Simulation summary

Q: What does DFT-LDA give for a (010)-oriented Sc6Ir5Pt surface (space group Cmmm) (6.6 Å film)?
A: The workfunction is 4.05 eV.